Computed values

chernovite (yttrium orthoarsenate) | a calculation of effective masses (r2SCAN on HSE06's structure, without spin-orbit coupling) | hole effective mass in the lightest direction: 2.61 m₀ | hole effective mass in the heaviest direction: 6.51 m₀ | splitting between the top two valence bands at the VBM: 0.36 eV | minimum energy separation to the next conduction band for states near the CBM: 1.86 eV | minimum VB1–VB2 splitting over states near the VBM: 0.02 eV | magnitude of the exchange splitting of the conduction band edge: 0.00 eV
molybdenum sulfoselenide (MoSeS) in No. 186 | a calculation of effective masses (r2SCAN on HSE06+D3's structure, without spin-orbit coupling) | hole effective mass in the lightest direction: 0.62 m₀ | hole effective mass in the heaviest direction: 1.18 m₀ | splitting between the top two valence bands at the VBM: 0.82 eV | minimum energy separation to the next conduction band for states near the CBM: 0.71 eV | minimum VB1–VB2 splitting over states near the VBM: 0.34 eV
Cu9Ga13S24 in No. 81 | a calculation of effective masses (r2SCAN on HSE06+D3's structure, without spin-orbit coupling) | hole effective mass in the lightest direction: 1.89 m₀ | hole effective mass in the heaviest direction: 11.51 m₀ | splitting between the top two valence bands at the VBM: 0.08 eV | minimum energy separation to the next conduction band for states near the CBM: 0.35 eV | minimum VB1–VB2 splitting over states near the VBM: 0.02 eV | magnitude of the exchange splitting of the conduction band edge: 0.00 eV
NaTaO2 in No. 194 | a calculation of effective masses (r2SCAN on HSE06's structure, without spin-orbit coupling) | hole effective mass in the lightest direction: 0.62 m₀ | hole effective mass in the heaviest direction: 0.95 m₀ | valence-band DOS effective mass: 0.70 m₀ | splitting between the top two valence bands at the VBM: 0.68 eV | minimum VB1–VB2 splitting over states near the VBM: 0.43 eV